First-principles data

## NbS2 (niobium disulphide), sheet
PBEsol results
unit-cell parameter a: 3.300 Å
average distance from each atom to its closest neighbor: 2.460 Å
vertical height h between the lowest and highest atoms: 3.113 Å
shortest center-to-vertex distance in the Nb coordination polyhedron: 2.460 Å
maximum distance from Nb to its first-shell neighbors: 2.460 Å

## Co3 Ni2 Si10 (C2/m), under biaxial strain of +1.2% in the (001) plane
PBE results
unit-cell parameter a: 12.76 Å
unit-cell edge length b: 3.846 Å
cell parameter along the c axis: 9.291 Å
mass density: 4.857 g/cm^3
average distance from each atom to its closest neighbor: 2.315 Å
shortest center-to-vertex distance in the Ni coordination polyhedron: 2.340 Å